First-principles data

formula, case, method, remark, result
a-HfO2 with an OH site density of 6.7 sites/nm², "reaction Hf(NMe2)4 → HfC8H24N4(H)* (in which the surface's O-H bond parts, with what it took from the surface in brackets; Hf(NMe2)4 = tetrakis(dimethylamido)hafnium) at a full inhibitor layer of (dimethylamino)dimethyl(3,3,3-trifluoropropyl)silane (bound by SiMe2(C2H4CF3)(NMe2) + H* → SiC5H10F3* + C2H7N; 1.7 per nm²), in-plane cell area 1.19 nm²", ωB97M-V//r²SCAN+rVV10, not checked against measurements; one patch of a glass that a learned potential made, transition-state energy referenced to the reactants at infinite separation -0.13 eV; activation energy from the adsorbed state 0.77 eV
clean Ru(0001) surface, "reaction HfCl4 → HfCl3* + Cl* at a full inhibitor layer of butyltrihydroxysilane (bound by Si(nBu)(OH)3 → SiC4H11O3* + ½ H2; 5.1 per nm²), less one molecule per cell,, in-plane cell area 1.57 nm²", optB88-vdW//r²SCAN+rVV10, not checked against measurements; the reference layer relaxed to a lower form; the top may be a constrained point on the way into the layer, "transition-state energy referenced to the reactants at infinite separation 0.34 eV; increase in TS energy caused by the inhibitor, relative to the uninhibited surface, each at its best site 2.59 eV"
a-SiO2 with an OH site density of 4.1 sites/nm², "reaction [C2H3O2]* + Mo(MeCp)(CO)2(NO) → [C2H3O2]Mo(MeCp)(CO)(NO)* + CO (Mo(MeCp)(CO)2(NO) = dicarbonyl(methylcyclopentadienyl)(nitrosyl)molybdenum) at a full inhibitor layer of acetic acid (bound by AcOH + OH* → C2H3O2* + H2O; 3.4 per nm²), less one molecule per cell,, in-plane cell area 1.45 nm²", optB88-vdW//r²SCAN+rVV10, "not checked against measurements; from a constrained structure, not a true saddle; one patch of a glass that a learned potential made; the slab has a lower form", transition-state energy referenced to the reactants at infinite separation 0.59 eV; activation energy from the adsorbed state 1.53 eV
clean W(110) surface, "reaction Hf(NMe2)4 → Hf(NMe2)3* + NMe2* (Hf(NMe2)4 = tetrakis(dimethylamido)hafnium) at a full inhibitor layer of (dimethylamino)dimethyl(3,3,3-trifluoropropyl)silane (bound by SiMe2(C2H4CF3)(NMe2) → SiC6H13NF3* + CH3*; 1.3 per nm²), in-plane cell area 1.48 nm²", rev-vdW-DF2//r²SCAN+rVV10, "not checked against measurements; an unconfirmed saddle; the inhibitors move aside, over an unknown barrier", "transition-state energy referenced to the reactants at infinite separation 0.01 eV; activation energy from the adsorbed state 0.97 eV; increase in TS energy caused by the inhibitor, relative to the uninhibited surface, each at its best site 3.02 eV"
clean (100)-oriented TiN surface, "reaction Ru(EtCp)(NC4H4) → Ru(EtCp)* + NC4H4* (Ru(EtCp)(NC4H4) = (ethylcyclopentadienyl)(pyrrolyl)ruthenium) at a full inhibitor layer of butanethiol (bound by BuSH → C4H9S* + ½ H2; 5.6 per nm²), less one molecule per cell,, in-plane cell area 1.78 nm²", rev-vdW-DF2//r²SCAN+rVV10, "not checked against measurements; from a constrained structure, not a true saddle; the reference layer relaxed to a lower form", "transition-state energy referenced to the reactants at infinite separation 4.18 eV; activation energy from the adsorbed state 4.66 eV; increase in TS energy caused by the inhibitor, relative to the uninhibited surface, each at its best site 4.46 eV"
bare Cu(111), "reaction Hf(MeCp)2Me2 → Hf(MeCp)2Me* + Me* (Hf(MeCp)2Me2 = dimethylbis(methylcyclopentadienyl)hafnium) at a full inhibitor layer of aniline (bound by aniline → C6H6N* + ½ H2; 5.4 per nm²), 1.48 nm² cell", r²SCAN+rVV10, "not checked against measurements; a higher saddle may lie on the way; a surface atom is drawn up, over an unknown barrier; from a constrained structure, not a true saddle", "transition-state energy referenced to the reactants at infinite separation 2.68 eV; activation energy from the adsorbed state 3.20 eV; increase in TS energy caused by the inhibitor, relative to the uninhibited surface, each at its best site 3.16 eV"